First-principles data

According to transition-state theory on ωB97M-V//r²SCAN+rVV10 with a CCSD(T) cluster correction, the reaction O-SiMe3* + N2O → O-SiMe2(OMe)* + N2 (oxidant's insertion; following O-H* + SiMe3(NMe2) → O-SiMe3* + HNMe2; the grafted Si is bonded to one O of the surface) on SiO$_{2}$(101) surface (α-cristobalite) bearing 4.9 OH/nm² as single silanols (surface cell area 1.63 nm²) (remark: not checked against measurements) has a log10 of the rate of crossing the barrier in s⁻¹ (from the gas at 1 Torr, per free site, 100 °C) of -31.0, a log10 of the rate of crossing the barrier in s⁻¹ (from the gas at 1 Torr, per free site, 200 °C) of -24.0, a log10 of the rate of crossing the barrier in s⁻¹ (from the gas at 1 Torr, per free site, 300 °C) of -19.4, a log10 of the rate of crossing the barrier in s⁻¹ (from the gas at 1 Torr, per free site, 400 °C) of -16.2, a log10 of the rate constant of crossing the barrier in s⁻¹ (from the adsorbed state, 100 °C) of -24.9 and a log10 of the rate constant of crossing the barrier in s⁻¹ (from the adsorbed state, 200 °C) of -17.1.

At the transition-state theory on HSE06-D3(BJ)//r²SCAN+rVV10 level, the etch step (*Ge)2SiCl2 + Cl2(g) → (*Ge)SiCl3 + *GeCl (Cl2 breaking the Si-Ge back bond; once the site has reacted with 1 Cl2; Ge in place of three of the site's Si neighbours) on Si(100)-(2×1) surface with every surface dimer terminated by one Cl per atom (surface unit cell of 1.18 nm²) (remark: r2SCAN+rVV10 missed its lab check on barriers; a lower path may exist; includes the strain of a crowded layer) shows a log10 of the rate of crossing the barrier in s⁻¹ (from the gas at 1 Torr, per free site, 25 °C) of -6.1, a log10 of the rate of crossing the barrier in s⁻¹ (from the gas at 1 Torr, per free site, 250 °C) of -2.5, a log10 of the rate of crossing the barrier in s⁻¹ (from the gas at 1 Torr, per free site, 600 °C) of -0.4, a log10 of the rate constant of crossing the barrier in s⁻¹ (from the adsorbed state, 25 °C) of 0.3 and a log10 of the rate constant of crossing the barrier in s⁻¹ (from the adsorbed state, 250 °C) of 5.2.

At the transition-state theory on ωB97M-V//r²SCAN+rVV10 with a CCSD(T) cluster correction level, the reaction SiCl2(g) + H* → SiHCl2* (insertion in a surface bond) at a surface Ge atom on H-passivated Ge(001)-(2×1) (surface cell area 2.56 nm²) (remark: not checked against measurements) shows a log10 of the rate of crossing the barrier in s⁻¹ (from the gas at 1 Torr, per free site, 300 °C) of -0.9, a log10 of the rate of crossing the barrier in s⁻¹ (from the gas at 1 Torr, per free site, 400 °C) of -0.5, a log10 of the rate of crossing the barrier in s⁻¹ (from the gas at 1 Torr, per free site, 500 °C) of -0.2, a log10 of the rate constant of crossing the barrier in s⁻¹ (from the adsorbed state, 300 °C) of 5.9, a log10 of the rate constant of crossing the barrier in s⁻¹ (from the adsorbed state, 400 °C) of 7.0 and a log10 of the rate constant of crossing the barrier in s⁻¹ (from the adsorbed state, 500 °C) of 7.7.

According to transition-state theory on r²SCAN+rVV10, the reaction Si-H* + GaMe3 → Si-GaMe2* + CH4 (ligand exchange on a hydrogen-ended surface) on Si0.5Ge0.5(100)-(2×1), with one H on each dimer atom (1.22 nm² cell) (remark: not checked against measurements; one random arrangement of the alloy) has a log10 of the rate of crossing the barrier in s⁻¹ (from the gas at 1 Torr, per free site, 100 °C) of -8.3, a log10 of the rate of crossing the barrier in s⁻¹ (from the gas at 1 Torr, per free site, 200 °C) of -6.5, a log10 of the rate of crossing the barrier in s⁻¹ (from the gas at 1 Torr, per free site, 300 °C) of -5.4, a log10 of the rate of crossing the barrier in s⁻¹ (from the gas at 1 Torr, per free site, 400 °C) of -4.5, a log10 of the rate constant of crossing the barrier in s⁻¹ (from the adsorbed state, 100 °C) of -1.7 and a log10 of the rate constant of crossing the barrier in s⁻¹ (from the adsorbed state, 200 °C) of 1.2.